Formula & Symmetry & Case & Functional & Result \\
\hline
Ga2CS & R3m & (11-20)-oriented surface, film 8.8 angstroms in thickness & HSE06@PBE & calculated minimum direct energy gap 1.480 eV \\
TiRhCoAl & P4mm & - & RPBE & density of electronic states g(E) within roughly 0.4 eV on either side of the Fermi level 0.694 states/eV per atom \\